Calculated properties

| crystal | symmetry | case | functional | remark | result |
|---|---|---|---|---|---|
| amorphous InGaZnO4 with 6.9 OH per nm² | - | surface Zn atom (bonded to 4 O; 0.8 Å below the adsorbate-free surface's top heavy atom) beside intact adsorbed MgCp2, coverage 0.86 per nm² | r2SCAN on r2SCAN+rVV10 geometries | one small patch, and a learned potential made the glass; the surface is metastable, as it has a lower form; partly dissociated, with a bond stretched by over 18%; a bond of the surface opens | net Bader charge of the zinc atom in the ground state 1.31 e; QTAIM charge of Zn in the presence of the core hole, including the hole's charge 1.91 e |
| wurtzite ZnO | P63mc | Al on Zn's site next to a vacancy of Zn, charge -1 | r2SCAN | - | Zn Bader charge (one atom, 4.8 Å from the defect center) 1.27 e |